Simulation summary

[transition-state theory on r2SCAN+rVV10] methylated amorphous SiO2 (a model of SiOCH), with 2.8 Si-CH3 and 1.4 OH per nm², (benzene)(1,3-cyclohexadiene)ruthenium adsorbed on a full inhibitor layer of bis(dimethylamino)dimethylsilane (bound by SiMe2(NMe2)2 + H* → SiC4H12N* + C2H7N; 0.7 per nm²), 1.45 nm² cell, gas at 10 Pa (remark: not checked against measurements; one patch of a glass that a learned potential made; the slab may have a lower form; with estimated vibrations): base-10 logarithm of the equilibrium fractional coverage of the intact adsorbate at 250 °C, without reactions = -8.4
[transition-state theory on HSE06-D3(BJ)//r2SCAN+rVV10] amorphous Si3N4 surface with 4.3 NH2 nm⁻² and 4.3 NH nm⁻², H2O adsorbed on a full inhibitor layer of trichloro(propyl)silane (bound by Si(nPr)Cl3 + H* → SiC3H7Cl2* + HCl; 2.6 per nm²), 1.16 nm² cell, gas at 10 Pa (remark: r2SCAN+rVV10 missed its lab check on layers' densities and losses; one patch of a glass that a learned potential made; the slab has a lower form): base-10 logarithm of the equilibrium fractional coverage of the intact adsorbate at 250 °C, without reactions = -8.4